Formula  Space group  Theory  Atomic volume [Å3/atom]
AgSbH4F2  I4/mmm  r²SCAN  15